Computed values

ordered Hf0.25Zr0.75O2 (C222) by r2SCAN → lowest zone-center optical phonon frequency (negative if imaginary) 116.4 1/cm, mean κ_lat (T = 300 K) 11.48 W/m-K, isotropic average of the lattice thermal conductivity tensor at 300 K in the absence of isotopic disorder 11.55 W/m-K
Hf2TaCN (R3m) by PBEsol → lowest zone-center optical phonon frequency (negative if imaginary) 88.00 1/cm, ρ_ab (phonon-limited, 300 K) 37.26 μΩ·cm, 300 K lattice-scattering resistivity along c 23.82 μΩ·cm, electron-phonon mass enhancement parameter λ 0.282, mean free path of electrons at 300 K 8.544 nm
Hf2MnFeRu4 (I4/mmm), with the lattice vectors of Ta2MnFeRu4 by HSE06 → calculated energy band gap 0.0 eV
KLiCu2Br4 (I222), uniaxial strain ε = +0.5% along [010] by HSE06 → calculated minimum direct band gap 4.302 eV
Au2Ge2BiSb (Pm), +1% uniaxial deformation along [001], cell otherwise fixed by HSEsol (remark: doubtful: it relaxed to a cell whose proportions differ from the given one's by over 8%) → calculated energy band gap 0.0 eV
V5Cr3 (R32) by SevenNet-0 (machine-learned potential) → volume per atom 13 Å³ per atom
HgAlTeBr (P3m1) by PBEsol → calculated minimum direct band gap 2.365 eV
Rb2V2Br5Cl (Amm2) by LDA (remark: not the ground state; doubtful: it includes the strain energy of another functional's geometry) → E_f -1.5 eV atom⁻¹
Y2Ge2O7 (C2/m) by r2SCAN+D3(BJ) (remark: without LO-TO splitting) → ω_max(Γ) 969 1/cm
Ta2AuAl (I4/mmm) by SOGGA → E_f -0.3 eV atom⁻¹
SnSi3 (P-3m1), at 1.5 GPa by PBEsol → lowest zone-center optical phonon frequency (negative if imaginary) 45.66 1/cm, mean κ_lat (T = 300 K) 36.78 W/m-K, κ_L (⊥ c, 300 K) 42.66 W/m-K, c-axis lattice thermal conductivity at 300 K 25.00 W/m-K, isotropic average of the lattice thermal conductivity tensor at 300 K in the absence of isotopic disorder 40.27 W/m-K
TaCu3 (P-6m2) by optB88-vdW (remark: doubtful: it includes the strain energy of another functional's geometry) → E_f 0.2 eV atom⁻¹
defect chalcopyrite ZnGa2S4 (I-4) by HSE06 → calculated minimum direct band gap 3.589 eV
NaO (P42/mnm) by DD-RSH-CAM → E_onset (α = 10 μm⁻¹) 7.538 eV, reflectivity at 589 nm 2.552 %, index of refraction at 589 nm 1.380, absorption index k at 589 nm 0.000, index of refraction at 193 nm 1.481, absorption index k at 193 nm 0.000
V4AuC2P (P-6m2) by PBEsol → electron-phonon resistivity at 300 K 36 μΩ·cm
Sc3SbSe2 (Immm), at 0.5 GPa by r2SCAN+rVV10 → volume per atom 22 Å³ per atom
ZrMn2As2 (I4/mmm) by PBEsol → incompressibility 140 GPa
Cu2CdSiS2Te2 (C2), uniaxial strain ε = +2% along [001] by r2SCAN+D3(BJ)-ATM → volume per atom 23 Å³ per atom
PtNiAl2 (I-4m2) by optB86b-vdW → volume per atom 13 Å³ per atom
Cd4Hg3S6Se (R3m) by LDA → calculated energy band gap 0.0 eV
SnP (I4mm) by PBEsol → C13 32.08 GPa, C33 75.76 GPa, C44 25.86 GPa, ν (Hill average) 0.252, polycrystalline longitudinal sound velocity 4.596 km s⁻¹, polycrystalline transverse sound velocity 2.645 km s⁻¹
Rh2CuAl2 (P3m1) by HSE12s → calculated energy band gap 0.0 eV
Mg3HgTe4 (Pm) by GW (G0W0 from PBEsol) → calculated energy band gap 1.9 eV
Cu2Sn (Fm-3m) by HSE06 (remark: without LO-TO splitting) → ω_max(Γ) 184 1/cm
Mn4CoPd (P4/mmm) by r2SCAN (remark: doubtful: it relaxed to a cell whose proportions differ from the given one's by over 8%; without LO-TO splitting) → ω_max(Γ) 270 1/cm
GaAl6BN8 (P-4m2), +1% (001) biaxial strain by r2SCAN (remark: without LO-TO splitting) → ω_max(Γ) 836 1/cm
CaAg2In (Fm-3m) by PBEsol → volume per atom 21 Å³ per atom
ScPdCuSn (F-43m) by HSE06 → lowest zone-center optical phonon frequency (negative if imaginary) 100.6 1/cm
VSn (I4/mmm) by r2SCAN → volume per atom 19 Å³ per atom
Ti2Al5 (C2/m) by PBEsol → electron-phonon resistivity at 300 K 36 μΩ·cm
HfCu3Se2S2 (Cmm2) by r2SCAN-L → D(E) averaged from about 0.4 eV below to about 0.4 eV above E_F 0.712 states/eV per atom, E_mix (ref. HfCu3S4 and HfCu3Se4, both P-43m) -4.329 meV per atom
ZrNb2ReS8 (P3m1) by r2SCAN+D3(BJ) → volume per atom 20 Å³ per atom